Calculated properties

1. clean Si0.75Ge0.25(001)-2×1, strained to the lattice of Si (−1.0%), reaction Si2H6(g) → Si2H5* + H* (dissociative adsorption; Si2H5 goes to the Ge atom and H to the Si atom) at the two atoms of one dimer (bare Si and bare Ge), 2.36 nm² cell: transition-state theory on r2SCAN+rVV10 (remark: this method missed its lab check on barriers; one random arrangement of the alloy) log10 of the gas-surface reaction rate in s⁻¹ per free site at a reactant gas pressure of 1 Torr and 400 °C 3.4, log10 of the gas-surface reaction rate in s⁻¹ per free site at a reactant gas pressure of 1 Torr and 600 °C 2.9, log10 of the gas-surface reaction rate in s⁻¹ per free site at a reactant gas pressure of 1 Torr and 800 °C 2.6, log10 of the gas-surface reaction rate in s⁻¹ per free site at a reactant gas pressure of 1 Torr and 1000 °C 2.5, log10[k(400 °C)/s⁻¹], starting from the adsorbed state 9.7, log10[k(600 °C)/s⁻¹], starting from the adsorbed state 10.1
2. amorphous Si3N4 with 4.3 NH2 and 4.3 NH per nm², reaction Ru(chd)(CO)3 → Ru(chd)(CO)2* + CO (Ru(chd)(CO)3 = tricarbonyl(1,3-cyclohexadiene)ruthenium) at a full inhibitor layer of acetic acid (bound by AcOH + NH2* → C2H3O2* + NH3; 4.3 per nm²), less one molecule per cell,, 1.16 nm² cell: r2SCAN+rVV10 (remark: an unconfirmed saddle; one patch of a glass that a learned potential made; the slab has a lower form) transition-state Ru–N distance (reacting atoms) 2.95 Å, transition-state Ru–C distance (reacting atoms) 2.84 Å
3. amorphous indium gallium zinc oxide with an atomic ratio of In:Ga:Zn = 4:1:1, In atom (bonded to 5 O; 3.73 Å from the defect) at interstitial H (charge -1; as H on metal; nearest metals Zn at 1.6 Å, In at 1.8 Å, In at 3.0 Å, Ga at 3.2 Å and In at 3.2 Å): HSE06 on r2SCAN geometries (remark: such values missed their lab check, which had only other elements; a learned potential made the glass; usually not the lowest form at this charge) C_Q(¹¹⁵In) 119 MHz
4. a-HfO₂ (6.7 OH/nm²), reaction O-H* + HfCp(NMe2)3 → O-Hf(C5H5)(NMe2)2* + HNMe2 (HfCp(NMe2)3 = (cyclopentadienyl)tris(dimethylamido)hafnium) at a full inhibitor layer of butanoic acid (bound by nPrCOOH + OH* → C4H7O2* + H2O; 5.0 per nm²), less one molecule per cell,, 1.19 nm² cell: rev-vdW-DF2//r2SCAN+rVV10 (remark: not checked against measurements; a surface atom is drawn up, over an unknown barrier; one patch of a glass that a learned potential made) energy change of reaction from isolated reactants to adsorbed products 0.18 eV, overall reaction energy, separated reactants to separated products 0.09 eV
5. SiH₃(NiPr₂) adsorbed on the hydroxylated bixbyite Y₂O₃ (111) surface (3.1 bridging OH nm⁻²), coverage 0.52 per nm², intact: rev-vdW-DF2//r2SCAN+rVV10 (remark: not checked against measurements) Ead (negative values indicate attraction to the surface) -1.12 eV
6. bare Ru(0001) versus 4H-SiC(0001), with one H on each top Si atom, initial uptake of bis(ethylcyclopentadienyl)ruthenium after the inhibitor aniline (100 Pa; a layer with a one-molecule gap in each cell wherever it stays), precursor at 10 Pa: transition-state theory on r2SCAN+rVV10 (no better than guessing on published processes) (remark: this method missed its lab check on sticking probabilities; first steps on ideal surfaces, not a film's selectivity; this approach missed its lab check on selectivity; uptake on H-terminated SiC is rough; uptake on Ru(0001) may be too high) log10 of the uptake rate on Ru(0001) over that on H-terminated SiC (150 °C) 38.4, log10 of the uptake rate on Ru(0001) over that on H-terminated SiC (250 °C) 31.9, log10 of the uptake rate on Ru(0001) over that on H-terminated SiC (350 °C) 27.5
7. LaRu₄P₁₂ (Im3̄), r2SCAN structure: r2SCAN + Boltzmann transport with a constant mean free path (remark: this method missed its lab check) Hall carrier density at 295 K from the absolute value of the average Hall coefficient 3.17 ×10²² cm⁻³, Hall mobility per nm of mean free path at 295 K 0.389 cm² V⁻¹ s⁻¹
8. polar orthorhombic (Pca21) Hf0.5Zr0.5O2 with La on 6.25% of the cation sites and compensating vacancies on 1.56% of the O sites, (001) film at -2% biaxial strain, one quasi-random Hf15Zr15La2O63 cell, lowest unconstrained path found for polarization reversal in 32 formula units: LDA (remark: not checked against measurements) ΔEsw (switching barrier) 27.2 meV per formula unit